We ran transition-state theory on rev-vdW-DF2//r2SCAN+rVV10 on dimethylbis(methylcyclopentadienyl)hafnium adsorbed on a full inhibitor layer of acetic acid (bound by AcOH + OH* → C2H3O2* + H2O; 3.4 per nm²) on OH-terminated amorphous SiO2 (4.1 OH nm⁻²) (1.45 nm² supercell) (remark: not checked against measurements; one patch of a glass that a learned potential made; the slab has a lower form; with estimated vibrations) and found that its k_B T² d ln k_des/dT for molecular desorption at 250 °C is 0.68 eV, its log10 of the molecular desorption rate constant in s⁻¹ at 150 °C is 10.2, its log10 of the molecular desorption rate constant in s⁻¹ at 250 °C is 11.8 and its log10 of the molecular desorption rate constant in s⁻¹ at 350 °C is 12.8.